Computed values

compound; symmetry; case; method; remark; result; lab value
Ni1 Zn1; -; slab model of the (110) surface, approximately 12 Å thick, with Ag on the outermost Zn sites; PBE; doubtful; near-Fermi-level density of states (DOS, window half-width ≈ 0.2 eV) 0.553 states/eV per atom; -
tetragonal BaNi₂As₂; -; (100)-oriented surface, 8.2 Å slab; PBEsol; -; near-Fermi-level density of states (DOS, window half-width ≈ 0.2 eV) 0.845 states/eV per atom; -
NbPS; Immm; -; PBE; -; near-Fermi-level density of states (DOS, window half-width ≈ 0.2 eV) 0.588 states/eV per atom; -
Si5C; P3m1; (11-20) surface, 5.4 Å film; PBE; -; near-Fermi-level density of states (DOS, window half-width ≈ 0.2 eV) 0.276 states/eV per atom; -
Pd (palladium); -; slab model of the (001) surface, thickness ≈ 14 Å; PBEsol; -; near-Fermi-level density of states (DOS, window half-width ≈ 0.2 eV) 2.282 states/eV per atom; -
AgNiCuAl; P4mm; (110) surface, 4.1 Å film; r2SCAN; doubtful; near-Fermi-level density of states (DOS, window half-width ≈ 0.2 eV) 0.447 states/eV per atom; -
Co1 Ni2; P-3m1; (0001)-oriented surface, 6.0 Å slab; PBEsol; -; "near-Fermi-level density of states (DOS, window half-width ≈ 0.2 eV) 1.393 states/eV per atom; spin polarization P close to the Fermi level -77.84 %; largest on-site spin moment 1.787 Bohr magnetons"; -
Li1 Pd2 Sb1; Fm-3m; (110)-oriented surface, 9.0 Å slab; PBE; -; near-Fermi-level density of states (DOS, window half-width ≈ 0.2 eV) 0.509 states/eV per atom; -
Pt3 Se4 Te2; C2/m; (010)-oriented surface, 5.8 Å slab; LDA; -; near-Fermi-level density of states (DOS, window half-width ≈ 0.2 eV) 0.612 states/eV per atom; -
B2 CoFe; -; -; r2SCAN; -; "near-Fermi-level density of states (DOS, window half-width ≈ 0.2 eV) 0.379 states/eV per atom; average v_F 6.260 10⁵ m/s; spin polarization P close to the Fermi level -31.47 %; largest on-site spin moment 2.978 Bohr magnetons"; ordered moment = 2.9 μB (for Fe)
Pb (lead); -; slab model of the (0001) surface, thickness ≈ 15 Å; r2SCAN; -; near-Fermi-level density of states (DOS, window half-width ≈ 0.2 eV) 0.631 states/eV per atom; -
CoAl (cobalt aluminide); C2/m; -; PBE; -; "near-Fermi-level density of states (DOS, window half-width ≈ 0.2 eV) 0.691 states/eV per atom; spin polarization P close to the Fermi level -24.45 %; largest on-site spin moment 0.547 Bohr magnetons"; -